Simulation summary

Crystal	Symmetry	System	Method	Result
BaMgF<sub>4</sub>	Cmc2<sub>1</sub>	-	DD-r2SCANH with spin-orbit coupling	excess of the least direct gap over the band gap by DD-r2SCANH 0.01 eV
KGaTi<sub>2</sub>O<sub>6</sub>	Amm2	non-spin-polarized	r²SCAN	formation energy -2.83 eV per atom